Calculated properties

ωB97M-V/SMD//B3LYP-D4 run on wet-etch step in which aqueous F⁻ breaks the Si-O bond of the SiO2 cluster model SiF3-OSi(OH)3, explicit solvation by 2 further H2O, 1 mol dm⁻³ etchant, by an associative mechanism (remark: this method missed its lab check) finished: electronic energy of the fourth transition state relative to the separated reactants (Si-O breaks) = -102.3 kJ/mol, electronic energy of the product complex relative to the separated reactants = -120.0 kJ/mol